According to PBE, a FeMoCsP2(1 0 0) slab (No. 119) (t_film = 3.9 Å) (remark: doubtful) has a highest spin moment of any atom of 2.293 μ_B, a density of electronic states g(E) within roughly 0.2 eV on either side of the Fermi level of 0.809 states/eV per atom and a DOS spin polarization near EF of 10.32 %. At the LDA level, TiInF4 (No. 215) shows a highest spin moment of any atom of 0.851 μ_B. At the SCAN level, Cu2SrB2O6 (No. 140) (remark: not the ground state) shows a highest spin moment of any atom of 0.663 μ_B. According to HSE06, MoMnN2 (No. 194) has a highest spin moment of any atom of 2.885 μ_B. At the PBEsol level, a neutral Be-on-S antisite defect (site 1 of 3) in Be4CdS3Se2 (No. 160) (calculated in a cell of 40 atoms) shows a highest spin moment of any atom of 0.342 μ_B. At the rVV10 level, AuH4CoO4 (No. 2) shows a highest spin moment of any atom of 1.415 μ_B. According to PBE, a ThCr2Si2-type Co2SrP2(1 0 1) slab (No. 139) (t_film = 3.5 Å) has a highest spin moment of any atom of 0.777 μ_B. According to PBEsol, a neutral H vacancy in monoclinic NaOH (No. 11) (calculated in a cell of 24 atoms) (remark: doubtful) has a highest spin moment of any atom of 0.704 μ_B. According to HSE06@PBE, a N dopant on an O site (next to 3 Sn and 1 Zn) in Sn4ZnMgO10 (No. 38) (5% N-doped) (remark: doubtful: differences from other cells or methods may come from unequal k-meshes, smearings or other settings) has a highest spin moment of any atom of 0.268 μ_B. At the LDA+U level, a 2D sheet of brucite-type H2MnO2 (3 monolayers) (remark: not the ground state) shows a highest spin moment of any atom of 4.644 μ_B. According to PBE, a Nb dopant on a Hf site in HfZr2SiO8 (No. 65) (1-in-4 replacement) (remark: doubtful) has a highest spin moment of any atom of 0.397 μ_B. According to PBEsol, a (110) film of EuO (about 9 Å thick, with Y for the outermost Eu) has a highest spin moment of any atom of 6.578 μ_B.